DFT results

Compound, Space group, Case, Theory, Remark, Result
AsS2, C2, holes, r2SCAN with spin–orbit coupling, -, "Seebeck coefficient (1e+18 cm⁻³ doping, 900 K) 712 uV/K; Seebeck coefficient (1e+19 cm⁻³ doping, 900 K) 514 uV/K; Seebeck coefficient (1e+20 cm⁻³ doping, 900 K) 318 uV/K; Seebeck coefficient (1e+21 cm⁻³ doping, 900 K) 139 uV/K"
monoclinic Sr2InTaO6, "C2/m, no. 12", electrons in the conduction band, HSE06 with spin–orbit coupling, -, "Seebeck coefficient (1e+18 cm⁻³ doping, 300 K) -434 uV/K; Seebeck coefficient (1e+19 cm⁻³ doping, 300 K) -241 uV/K; Seebeck coefficient (1e+20 cm⁻³ doping, 300 K) -85 uV/K; Seebeck coefficient (1e+21 cm⁻³ doping, 300 K) -58 uV/K"
beta-Ag2Te, -, -, r²SCAN, -, shortest Ag–Ag distance 2.84 Å; NN Ag–Te separation 2.87 Å
K3O(NO2), I4cm, -, r²SCAN, -, E_nonpolar − E_polar 761 meV atom⁻¹
thenardite-type Cd2SiO4, -, electrons in the conduction band, r2SCAN with spin–orbit coupling, -, largest ratio of power factor to scattering time at 300 K 2.3 ×10¹⁰ W/(m K² s); largest ratio of power factor to scattering time at 600 K 6.5 ×10¹⁰ W/(m K² s); largest ratio of power factor to scattering time at 900 K 12 ×10¹⁰ W/(m K² s)
orthorhombic WO3, "Cmcm, no. 63", -, r²SCAN, -, NN W–O separation 1.77 Å
HoP5, P21/m, holes, HSE, -, "Seebeck coefficient (1e+18 cm⁻³ doping, 300 K) 446 uV/K; Seebeck coefficient (1e+19 cm⁻³ doping, 300 K) 254 uV/K; Seebeck coefficient (1e+20 cm⁻³ doping, 300 K) 98 uV/K; Seebeck coefficient (1e+21 cm⁻³ doping, 300 K) 50 uV/K"
Sr2YCu2AlO7, Ima2, at 300 K, r²SCAN, -, cutoff frequency for 50% of the phonon heat transport in 100 nm grains 88 cm-1; cutoff frequency for 90% of the phonon heat transport in 100 nm grains 504 cm-1
AgIn2SbTe2, I-4m2, at 300 K, r2SCAN+rVV10, -, a-axis lattice thermal conductivity 2.5 W m⁻¹ K⁻¹; κ_lat (b axis) 2.5 W m⁻¹ K⁻¹; lattice thermal conductivity κl in the c direction 1.7 W m⁻¹ K⁻¹
monoclinic Sr6Te3SeS2, "C2/m, no. 12", mobile holes (h⁺), HSE06 with spin–orbit coupling, -, maximum PF/τ at 600 K with a Seebeck coefficient of at least 100 μV/K in magnitude 8.7 ×10¹⁰ W/(m K² s)
Cu2B2SeS3, C2, -, r²SCAN, signs depend on the cell's orientation, piezoelectric coefficient d34 1.1 pC/N; piezoelectric coefficient d36 0.2 pC/N
orthorhombic Ag2AlF5, "Immm, no. 71", electrons in the conduction band, HSE06 with spin–orbit coupling, -, largest ratio of power factor to scattering time at 300 K 3.2 ×10¹⁰ W/(m K² s); largest ratio of power factor to scattering time at 600 K 9.0 ×10¹⁰ W/(m K² s); largest ratio of power factor to scattering time at 900 K 16 ×10¹⁰ W/(m K² s)